[DFT (r2SCAN)] AlCdGaTi (space group Pmmm, #47), 1 + 1 superlattice: bulk modulus = 105 GPa